Computed values

Compound & Space group & System & Theory & per-axis RMS thermal displacement of O atoms at 0 K from HSE06 [Å] & per-axis RMS thermal displacement of O atoms at 298 K from HSE06 [Å] \\
\hline
pseudobrookite-type Sc$_2$TiO$_5$ & - & element: O & harmonic phonons in HSE06 (as a correction to r2SCAN's) & 0.0555 & 0.079 \\
MgSnO$_3$ (magnesium metastannate) & R3c & element: O & harmonic phonons in HSE06 (as a correction to r2SCAN's) & 0.0516 & 0.068 \\